Simulation summary

| Formula | System | Method | Result |
|---|---|---|---|
| low-cristobalite SiO2(101) with 4.9 single silanol groups per square nanometre | reaction O-H* + ZrCp(NMe2)3 → O-Zr(C5H5)(NMe2)2* + HNMe2 (first ligand exchange), slab model with a 1.63 nm² lateral cell | r2SCAN+rVV10 | change in the pre-reaction adsorption energy on including ZPE 0.03 eV; ZPE correction to the reaction energy, separated reactants → separated products 0.03 eV |
| 4H-SiC(000-1) with H on all other sites | reaction N2(g) → N2* (addition to dangling bonds; one N atom bonds to each site) at two neighbouring top atoms (bare C and bare C), slab model with a 0.98 nm² lateral cell | r2SCAN+rVV10 | change in the pre-reaction adsorption energy on including ZPE 0.01 eV; ZPE contribution to the overall reaction energy, from the separated reactants to the product 0.09 eV |
| F/Si(100)-(2×1) with F-Si-Si-F dimers | etch step (*Si)2(*SiF)CF + HF(g) → (*Si)2CHF + *SiF2 (HF breaking the C-Si dimer bond; C in place of the reacting Si atom), simulation box with 1.18 nm² in-plane area | r2SCAN+rVV10 | ZPE(adsorbed reactant state) − ZPE(separated reactants) 0.07 eV; ZPE(product) − ZPE(separated reactants) 0.13 eV |